DFT-r2SCAN predicts that a substitutional Ni impurity at the Cr site in orthorhombic Cr2EuAs2 (space group Immm, #71) (1 in 16) has a substitutional energy of 0.1 eV. DFT-r2SCAN predicts that the (10-10) surface of Ni6Ge2Si (space group P-62m) (5.6 Å film) has an E_vac − E_F of 4.9 eV. In the lab, ZnGeN2 (Pna21) shows a band gap of 3.3 eV (orthorhombic). TPSS predicts that orthorhombic ZnGeN2 (space group Pna21) has a calculated width of the largest electronic gap close to E_F of 1.822 eV and a calculated energy gap between occupied and unoccupied states of 1.822 eV. DFT (LDA) gives Rb2NbVO2I8 (space group P-1) a calculated bandgap of 0.0 eV. DFT-PBEsol gives monoclinic Hg3MgSTe3 (space group Pm, #6) an atomic volume of 32 Å³ per atom. DFT-r2SCAN predicts that a (100)-oriented tetragonal GaRh2CaGe surface (space group I4mm, #107) (8.3 Å film) has a calculated bandgap of 0.0 eV. DFT-PBEsol gives a substitutional W impurity at the Mo site in rhombohedral CoRuMo2Ta4 (space group R-3m, #166) (1 in 8) an electronic density of states near the Fermi level (within about 0.4 eV) of 0.513 states/eV per atom, a spin polarisation of the electronic states near the Fermi level of 24.84 %, a total magnetization of the cell of 4.788 μB and a maximum local spin moment of 1.085 μB. mTASK gives a substitutional Sb impurity at the Te site in orthorhombic Cd7S3Se2Te2 (space group Imm2, #44) (1 in 4) a calculated width of the largest electronic gap close to E_F of 1.065 eV and a calculated energy gap between occupied and unoccupied states of 0.000 eV. DFT (LDA) gives a (010)-oriented orthorhombic Na2CsF3 surface (space group Immm, #71) (11.4 Å film) an IP of 6.2 eV. DFT-r2SCAN gives a (010)-oriented monoclinic SnIrTe4 surface (space group C2/m, #12) (6.1 Å film) an electronic density of states near the Fermi level (within about 0.2 eV) of 0.508 states/eV per atom. r2SCAN+rVV10 gives monoclinic Mo3Se3STe2 (space group Cm, #8) a mean interatomic distance between sulfur and its 3 nearest neighbouring atoms of 2.421 angstrom and a mean interatomic distance between selenium and its 3 nearest neighbouring atoms of 2.536 angstrom. DFT-r2SCAN predicts that a substitutional Mo impurity at the Re site in cubic ReNaF6 (space group Fm-3m, #225) (1 in 4) (remark: doubtful: the run may have ended in a false, metastable or unconverged electronic or spin state) has an average nearest-neighbor distance at the 6-coordinate dopant site of 1.871 angstrom. DFT-PBEsol predicts that Mo6Cr7 (space group R-3m) has an atomic volume of 13 Å³ per atom. mBEEF gives a neutral vacant Ir site (site 2 of 3) in tetragonal GaIr4La2Si3 (space group P-4m2, #115) (30-atom cell, from the pure elements) (remark: doubtful: it includes the strain energy of another functional's geometry) an energy of formation of 2.5 eV. vdW-DF3-opt2 predicts that a neutral Au-on-Ge antisite in SrAuAl4Ge2 (space group R-3m) (32-atom cell, from the pure elements) (remark: doubtful: it includes the strain energy of another functional's geometry) has an energy of formation of 0.1 eV. DFT-r2SCAN predicts that the (110) surface of Ta4WCr (space group P4/mmm) (4.5 Å film) has an E_vac − E_F of 4.6 eV. DFT-PBEsol predicts that a (110)-oriented tetragonal RhMg2 surface (space group I4/mmm, #139) (6.7 Å film) has a γ_surf of 1.5 J m-2. HISS predicts that a nanosheet of triclinic CrGe2F6 (space group P-1, #2) (2 layers) has a maximum local spin moment of 3.369 μB. DFT-HSE06 predicts that tetragonal FeMg2O4 (space group I4_1/amd, #141) has an electronic density of states near the Fermi level (within about 0.4 eV) of 0.124 states/eV per atom, a spin polarisation of the electronic states near the Fermi level of 99.96 % and a maximum local spin moment of 3.490 μB. HISS gives neutral antisite Pd on the Au sublattice in orthorhombic AuPd4 (space group Immm, #71) (35-atom cell) an electronic density of states near the Fermi level (within about 0.4 eV) of 1.037 states/eV per atom. DFT (LDA) gives cubic CrW3 (space group Fm-3m, #225) an electronic density of states near the Fermi level (within about 0.2 eV) of 0.540 states/eV per atom and a mean Fermi velocity ⟨v_F⟩ of 4.281 10⁵ m/s. DFT (LDA) gives a (110)-oriented tetragonal AuCa2Sr surface (space group P4mm, #99) (10.6 Å film) an electronic density of states near the Fermi level (within about 0.2 eV) of 0.816 states/eV per atom. DFT-PBEsol gives monoclinic Sc3NdO8 (space group Cm, #8) a maximum local spin moment of 2.784 μB and a ScO2–NdO2 mixing energy (C2/m endmembers as reference) of 54.38 meV per atom. r2SCAN+SOC gives a (11-20)-oriented trigonal TiHfN surface (space group P3m1, #156) (12.4 Å film) (remark: doubtful: it includes the strain energy of another functional's geometry) a γ_surf of 2.4 J m-2. DFT-PBEsol predicts that tetragonal HgAgCuSiS4 (space group I-4, #82) has a hole conductivity effective mass (directional harmonic mean) of 0.293 m_0, a Hill-averaged shear modulus G_H of 22.84 GPa, an aggregate Young's modulus Y (VRH) of 62.31 GPa, an ω_max(Γ) of the simulation cell of 491.2 cm-1, an Ag2HgSiS4–Cu2HgSiS4 mixing energy (I-42m endmembers as reference) of 0.598 meV per atom and a ν_H of 0.364. DFT-r2SCAN predicts that CsIO3 (space group Pmn21) has a compression modulus of 24 GPa. PBEsol+DMFT predicts that Ba2V2O5 (space group P4/mmm) has a largest persistent d-electron local moment in the paramagnet of 1.295 μB and a largest equal-time local magnetic moment of any d shell of 1.968 μB. PET-OMAD-S (machine-learned potential) predicts that a neutral Ag vacancy (site 2 of 3) in Ba2Ag4Zn3Ga (space group P-4m2) (30-atom cell, from the pure elements) has an energy of formation of 0.6 eV. TASK predicts that a (110)-oriented tetragonal calcium squarate surface (space group I4_1/amd, #141) (7.3 Å film) has an IP of 7.3 eV. DFT-r2SCAN predicts that the (11-20) surface of HfZrSbAs (space group P-3m1) (5.8 Å film) has a γ_surf of 1.5 J m-2. DFT-HSE06 gives a (001)-oriented orthorhombic CrCa3N3 surface (space group Cmcm, #63) (7.5 Å film) a maximum local spin moment of 0.927 μB. DFT-PBEsol gives a neutral interstitial O atom in orthorhombic SnIn5Y2 (space group Pbam, #55) (32-atom cell, from the pure elements) an energy of formation of -2.2 eV.